r2SCAN on HSE06 geometries run on monoclinic ZrO₂, niobium replacing zirconium (Nb_Zr), charge 0, spin 1/2, about C1 symmetry, nucleus: Zr with 7 O at 2.05 to 2.28 Å, 3.43 Å from the atom with the most spin (remark: hardly checked against measurements for such a metal; the isotropic part is numerically unsure by about 3 MHz; the isotropic part lacks core polarization; in a test radical the isotropic part was over 25% off the all-electron value) finished: ⁹¹Zr isotropic hyperfine coupling constant = -10.8 MHz